Simulation summary

We ran PBE on the (201) surface of La2Cu2In (space group P4/mbm) and found that its non-dissociative adsorption energy of CH4 calculated with the PBE functional is -0.11 eV and its PBE energy of CH4 fragments co-adsorbed on neighbouring sites is 0.35 eV.
When BaSnSi3O9 (space group P-6c2, No. 188) is calculated with DD-r2SCANH with spin-orbit coupling, the computed bandgap is 7.97 eV.
When NbN on nitride planes Al·Al·Al·Al·Al·Al·Al·In·Al·Al·Al·Al on GaN at −0.3% strain is calculated with PBE (remark: planes in order from the GaN), the two-dimensional carrier density n2D is 10.4 10¹²/cm², the minimum buckling height of the nitride planes is 0.58 Å, the depth of the 2DEG in the channel is 13.9 Å and the subband spacing is 0.329 eV.
When the neutral V_{Si} defect in lithium beryllium silicate (space group I-4, No. 82) is calculated with PBEsol, the change in net magnetic moment per vacancy is 0.00 μB.
When the (100) surface of Ba3LaBi2 (space group Cmcm) is calculated with PBE, the E_vac − EF is 1.76 eV.
When LaNiGe3 (space group I4mm, No. 107) is calculated with LDA, the net magnetic moment μ is 0.00 Bohr magnetons per atom.
We ran r2SCAN on LiPN2 (space group Pna21, No. 33) and found that its heat of formation is -0.96 eV/atom.
When WS2: monolayer WS2 with 3 W removed, structure 33519e is calculated with PBEsol, the energy referenced to the starting point is -0.98 eV.
When VAu4 (space group I4/m, No. 87) is calculated with r2SCAN, the ρ is 16.35 g cm⁻³, the cohesive energy Ec is 3.76 eV/atom and the D(EF) is 0.41 per eV per atom.
When ZrPt2Zn (space group Fm-3m, No. 225) is calculated with r2SCAN, the heat of formation is -0.90 eV/atom.
When RbIr2Si2 (space group I4/mmm) is calculated with r2SCAN, the ρ is 8.02 g cm⁻³, the formation energy with respect to competing phases is 77 meV per atom, the cohesive energy Ec is 5.37 eV/atom and the D(EF) is 0.36 per eV per atom.
When ordered Zr0.5Ti0.5Te3 (space group Pm, No. 6) is calculated with r2SCAN+rVV10, the heat of formation is -0.70 eV/atom.